DFT results

Crystal & System & Method & Remark & Length of the new In-O bond in the product [Å] \\
\hline
α-Al$_2$O$_3$(0001) hydroxylated to 15.3 bridging OH/nm² & reaction O-H* + In(NMe2)3 → O-In(NMe2)2* + HNMe2 (first ligand exchange), simulation box cross-sectional area: 1.37 nm2 & r2SCAN+rVV10 & - & 2.04 \\
amorphous HfO$_2$ with a surface OH density of 6.7 nm⁻² & reaction O-H* + InMe3 → O-InMe2* + CH4 (first ligand exchange), simulation box cross-sectional area: 1.19 nm2 & r2SCAN+rVV10 & one patch of a glass that a learned potential made & 2.18 \\